## filled skutterudite LaFe4Sb12, +0.75% biaxial strain in the (111) plane
PW91 results
electronic density of states near the Fermi level (within about 0.4 eV): 0.360 states/eV per atom

## CuCdO2 in P4/nmm
PBEsol results
electronic density of states near the Fermi level (within about 0.4 eV): 0.422 states/eV per atom

## Ru11Mo in Pmm2, no. 25, +1% uniaxial strain along [100]
PBE results
electronic density of states near the Fermi level (within about 0.4 eV): 0.868 states/eV per atom
energy relative to the unstrained structure: 1.801 meV atom⁻¹
σ (uniaxial, tension positive): 4.362 GPa

## RuCo2NiSi8 in C2/m, no. 12, at 3 GPa
LDA results
electronic density of states near the Fermi level (within about 0.4 eV): 0.363 states/eV per atom

## Ti3Ta3C4N2 in P4mm, no. 99, +1.2% shear strain between [110] and [001]
optB88-vdW results
electronic density of states near the Fermi level (within about 0.4 eV): 0.364 states/eV per atom

## LiPdGa2 in P4/mmm, P4/mmm order with 33% unlike pairs
r2SCAN results
electronic density of states near the Fermi level (within about 0.4 eV): 0.266 states/eV per atom
total-energy difference E − E(ordered Fm-3m): 67.56 meV atom⁻¹

## ZrTa3Si8 in Amm2, no. 38
r2SCAN results
electronic density of states near the Fermi level (within about 0.4 eV): 0.379 states/eV per atom

## Co2RhNiP2 in P-62m, no. 189
vdW-DF-cx results
remark: doubtful
electronic density of states near the Fermi level (within about 0.4 eV): 0.822 states/eV per atom
spin polarisation in the vicinity of the Fermi level: -29.63 %